First-principles data

Within a learned potential, harmonic, on a structure that the potential relaxed and DFT didn't, KIO3 (potassium iodate) (I23) is found to have a lowest optical phonon at Γ (negative if imaginary) by a learned potential of -36 cm⁻¹, a highest phonon at Γ without the LO shift by a learned potential of 823 cm⁻¹, a lowest phonon among the waves that double the cell (negative if imaginary) by a learned potential of -47 cm⁻¹, a most imaginary phonon (negative, or 0 if there is none) by a learned potential of -47 cm⁻¹ and a top of the phonon spectrum by a learned potential of 836 cm⁻¹.

Within PET-MAD, harmonic, on a structure that the potential relaxed and DFT didn't, MgPtAl2 (Cmcm) (element: Pt) is found to have a lowest optical phonon at Γ (negative if imaginary) by a learned potential of 84 cm⁻¹, a highest phonon at Γ without the LO shift by a learned potential of 310 cm⁻¹, a lowest phonon among the waves that double the cell (negative if imaginary) by a learned potential of 52 cm⁻¹, a most imaginary phonon (negative, or 0 if there is none) by a learned potential of 0 cm⁻¹, a top of the phonon spectrum by a learned potential of 327 cm⁻¹ and a mean phonon frequency by a learned potential of 200 cm⁻¹.

Y2Pd6B (P4/mmm) was studied in PET-MAD, harmonic, on a structure that the potential relaxed and DFT didn't, where its lowest optical phonon at Γ (negative if imaginary) by a learned potential equals 23 cm⁻¹, its highest phonon at Γ without the LO shift by a learned potential equals 504 cm⁻¹, its lowest phonon among the waves that double the cell (negative if imaginary) by a learned potential equals 24 cm⁻¹, its most imaginary phonon (negative, or 0 if there is none) by a learned potential equals 0 cm⁻¹, its top of the phonon spectrum by a learned potential equals 602 cm⁻¹ and its mean phonon frequency by a learned potential equals 160 cm⁻¹.

Nb3AsTe3 (P6_3/m) (element: Te) was studied in a learned potential, harmonic, on a structure that the potential relaxed and DFT didn't, where its lowest optical phonon at Γ (negative if imaginary) by a learned potential equals 58 cm⁻¹, its highest phonon at Γ without the LO shift by a learned potential equals 265 cm⁻¹, its lowest phonon among the waves that double the cell (negative if imaginary) by a learned potential equals 31 cm⁻¹, its most imaginary phonon (negative, or 0 if there is none) by a learned potential equals 0 cm⁻¹, its top of the phonon spectrum by a learned potential equals 277 cm⁻¹ and its mean phonon frequency by a learned potential equals 163 cm⁻¹.

Within PET-OMAD, harmonic (on a structure that the potential relaxed and DFT didn't), HfGeSi (Cmcm) (element: Ge) is found to have a lowest optical phonon at Γ (negative if imaginary) by a learned potential of 104 cm⁻¹, a highest phonon at Γ without the LO shift by a learned potential of 415 cm⁻¹, a lowest phonon among the waves that double the cell (negative if imaginary) by a learned potential of 64 cm⁻¹, a top of the phonon spectrum by a learned potential of 420 cm⁻¹, a mean phonon frequency by a learned potential of 196 cm⁻¹ and a ratio of the lowest phonon gap's upper edge to its lower (1 if there is no gap) by a learned potential of 1.05.

Within a learned potential, harmonic, on a structure that the potential relaxed and DFT didn't, Ca3TiNb2O10 (P2_1/m) is found to have a lowest optical phonon at Γ (negative if imaginary) by a learned potential of -84 cm⁻¹, a highest phonon at Γ without the LO shift by a learned potential of 901 cm⁻¹, a lowest phonon among the waves that double the cell (negative if imaginary) by a learned potential of -85 cm⁻¹, a most imaginary phonon (negative, or 0 if there is none) by a learned potential of -85 cm⁻¹ and a top of the phonon spectrum by a learned potential of 902 cm⁻¹.

CaPt3As (I4mm) (element: Pt) was studied in a learned potential, harmonic, on a structure that the potential relaxed and DFT didn't, where its lowest optical phonon at Γ (negative if imaginary) by a learned potential equals 95 cm⁻¹, its highest phonon at Γ without the LO shift by a learned potential equals 307 cm⁻¹, its lowest phonon among the waves that double the cell (negative if imaginary) by a learned potential equals 45 cm⁻¹, its most imaginary phonon (negative, or 0 if there is none) by a learned potential equals 0 cm⁻¹, its top of the phonon spectrum by a learned potential equals 313 cm⁻¹ and its mean phonon frequency by a learned potential equals 144 cm⁻¹.

SrMg2Sn2 (I4/mmm) (element: Sr) was studied in a learned potential, harmonic, on a structure that the potential relaxed and DFT didn't, where its lowest optical phonon at Γ (negative if imaginary) by a learned potential equals 42 cm⁻¹, its highest phonon at Γ without the LO shift by a learned potential equals 248 cm⁻¹, its lowest phonon among the waves that double the cell (negative if imaginary) by a learned potential equals 34 cm⁻¹, its most imaginary phonon (negative, or 0 if there is none) by a learned potential equals 0 cm⁻¹, its top of the phonon spectrum by a learned potential equals 252 cm⁻¹ and its mean phonon frequency by a learned potential equals 137 cm⁻¹.